First-principles data

SnGe3Se2S2 (Pm) (-1.5% biaxial strain in the (001) plane) was studied in rev-vdW-DF2, where its conduction-band effective mass equals 0.22 m_0.
beta-NaFeO2-type LiInSe2 was studied in PBEsol+D3, where its conduction-band effective mass equals 0.21 m_0.
Within DFT-r2SCAN, LaYAl2O6 (I-42m) (-1.5% biaxial strain in the (001) plane, other dimensions held) is found to have a conduction-band effective mass of 0.60 m_0.
Experimentally, unstrained C (diamond, Fd-3m) has an electron mass of 0.386 m_e (single crystal, conductivity, time-resolved cyclotron resonance). Within DFT-PBE, hexagonal diamond (C) (+0.8% biaxial strain in the (0001) plane) is found to have a conduction-band effective mass of 0.39 m_0.
Within DFT (LDA), SnGeSe2 (Pmc21) (+1% biaxial strain in the (001) plane, other dimensions held) (remark: doubtful) is found to have a conduction-band effective mass of 0.27 m_0.
Within r2SCAN+D3(BJ), Sc3InAl2N6 (Cm) is found to have a conduction-band effective mass of 0.50 m_0.
Within RPBE, CaIn2P2 (P63/mmc) (remark: doubtful) is found to have a conduction-band effective mass of 0.24 m_0.
Hf3ZrO8 (P-4m2) (-1.6% biaxial strain in the (100) plane) was studied in DFT-PBEsol, where its conduction-band effective mass equals 0.85 m_0.
A freestanding sheet of Ga2TeSe was studied in r2SCAN+D3(BJ), where its conduction-band effective mass equals 0.17 m_0.
SnSi4C5 (P3m1) was studied in GLLB-SC, where its conduction-band effective mass equals 0.44 m_0.
Within DFT-PBEsol, ZnScAlO4 (R3m) is found to have a conduction-band effective mass of 0.31 m_0.
Within mBJ, CdZn4S5 (P3m1) (-1% biaxial strain in the (0001) plane) is found to have a conduction-band effective mass of 0.41 m_0.
Mo4SSe6Te (Pm) was studied in DFT (LDA) (remark: doubtful), where its conduction-band effective mass equals 0.79 m_0.
Within DFT-PBE, CaCdF4 (R-3m) (+1.5% biaxial strain in the (10-10) plane) is found to have a conduction-band effective mass of 0.56 m_0.
Within DFT-PBEsol, HfWO5 (Pm) (+3.6% shear strain between [010] and [001]) is found to have a conduction-band effective mass of 0.63 m_0.
Mo4SSe7 (Cm) (+0.8% uniaxial strain along [010]) was studied in PBE+D3(BJ) (remark: doubtful), where its conduction-band effective mass equals 0.54 m_0.
In experiments on SiC (P63mc), the electron mass is 0.69 m_e (6H). 6H-SiC was studied in DFT-PBEsol, where its conduction-band effective mass equals 0.49 m_0.
Within GLLB-SC, GeSiO4 (Cmmm) (+1.6% uniaxial strain along [100]) is found to have a conduction-band effective mass of 0.38 m_0.
Within PBE+U, Pb3ZrTi2O9 (Pm) (+1.6% biaxial strain in the (010) plane, other dimensions held) is found to have a conduction-band effective mass of 0.35 m_0.
Within DFT-PBEsol, Hg6Si2O7 (C2/m) (+1% uniaxial strain along [010], other dimensions held) is found to have a conduction-band effective mass of 0.44 m_0.
Cs3Rb2Cl5 (P4/mmm) was studied in DFT (LDA), where its conduction-band effective mass equals 0.59 m_0.
Within PBE+D3(BJ), Ag2GaAlO4 (C2/m) (at 10 GPa) is found to have a conduction-band effective mass of 0.27 m_0.
AlCl3 (C2/m) (at 1 GPa) was studied in DFT-r2SCAN, where its conduction-band effective mass equals 0.89 m_0.
Within DFT (LDA), InGaAl2O6 (Cm) is found to have a conduction-band effective mass of 0.30 m_0.
A sheet of GaTe (+6% uniaxial strain in its plane, at right angles to a shortest lattice vector) was studied in WC, where its conduction-band effective mass equals 0.11 m_0.
hexagonal InGaO3 (P63/mmc) (+2% biaxial strain in the (0001) plane) was studied in mBJ, where its conduction-band effective mass equals 0.31 m_0.
Ba2LaNbO6 (C2/m) (-2.4% biaxial strain in the (010) plane) was studied in DFT-PBEsol (remark: doubtful), where its conduction-band effective mass equals 0.78 m_0.
Within DFT-PBE, phenacite-type Ge3N4 (+1.5% uniaxial strain along [1-100]) is found to have a conduction-band effective mass of 0.21 m_0.
Within DFT-r2SCAN, CdHgZn2S4 (P3m1) (-3% biaxial strain in the (0001) plane, other dimensions held) is found to have a conduction-band effective mass of 0.14 m_0.
Within DFT-PBE, Sc4AlGaN6 (C2/m) (remark: doubtful) is found to have a conduction-band effective mass of 0.38 m_0.
Within DFT-PBE, MgSnTa2O8 (Amm2) (-1% biaxial strain in the (010) plane) is found to have a conduction-band effective mass of 1.00 m_0.
Within DFT-PBEsol, monoclinic HfO2 (P21/c) (+0.5% biaxial strain in the (010) plane) is found to have a conduction-band effective mass of 1.39 m_0.